Compound; Symmetry; System; Theory; Result; expt.
CuAu-ordered AlGaAs₂; -; +2% biaxial strain parallel to (001); DFT (PBE); lowest optical phonon at the zone centre (negative if imaginary) 86.75 cm⁻¹; -
wurtzite ZnSe; -; -; vdW-DF-cx; lowest optical phonon at the zone centre (negative if imaginary) 59.33 cm⁻¹; -
rhombohedral CsGeCl₃; -; +1.5% biaxial strain parallel to (0001); DFT (PBE); lowest optical phonon at the zone centre (negative if imaginary) 26.62 cm⁻¹; -
NbVO5; Cm; +1.6% biaxial strain in the (001) plane, other dimensions held; DFT (PBEsol); "lowest optical phonon at the zone centre (negative if imaginary) -36.97 cm⁻¹; mean electronic relative permittivity 5.786; long-wavelength refractive index (mean over directions) 2.405"; -
HfSnO4; Cmmm; +3% shear strain between [010] and [001]; DFT (PBEsol); lowest optical phonon at the zone centre (negative if imaginary) 118.8 cm⁻¹; -
HfO2; I41/amd; on the lattice of TiO2; DFT (PBEsol); "lowest optical phonon at the zone centre (negative if imaginary) -177.3 cm⁻¹; mean electronic relative permittivity 4.275"; unstrained HfO2 (phase not stated): electronic permittivity = 4 (from refractive index squared)
HgZnSSe; R3m; -; DFT (PBEsol); lowest optical phonon at the zone centre (negative if imaginary) 36.36 cm⁻¹; -
V2NPO; P2/m; -; PET-OMAD-S (machine-learned potential); lowest optical phonon at the zone centre (negative if imaginary) -72.49 cm⁻¹; -